Simulation summary

Task: estimate the r2SCAN shifted to the HSE06 gap result for Na$_{3}$Y$_{3}$HfS$_{8}$ (#166).
Answer: refractive index at 589 nm (across c) 2.44 and refractive index at 589 nm (along c) 2.24

Task: estimate the r2SCAN shifted to the HSE06 gap result for Gd3ScO6 (R-3).
Answer: refractive index at 589 nm (across c) 2.00 and refractive index at 589 nm (along c) 1.98